formula & space group & system & functional & remark & result \\
\hline
Ag1 H4 K3 & Imm2, orthorhombic & - & PBEsol & doubtful & hole effective mass m_h* harmonically averaged over directions 1.368 m₀ \\
InGa7Se7S & P3m1 & +2% biaxial strain in the (0001) plane & r2SCAN+D3(BJ) & - & hole effective mass m_h* harmonically averaged over directions 0.282 m₀; strain energy per atom 6.976 meV/atom; mean biaxial stress (tension positive) 2.252 GPa \\
Li4CdN2 & C2/m & +1.2% biaxial strain in the (0001) plane & LDA & - & hole effective mass m_h* harmonically averaged over directions 1.169 m₀; strain energy per atom 1.393 meV/atom; mean biaxial stress (tension positive) 1.729 GPa \\
Br1 Cl5 Cr1 Cs2 K1 & I4mm, tetragonal & - & BEEF-vdW & doubtful & hole effective mass m_h* harmonically averaged over directions 6.288 m₀ \\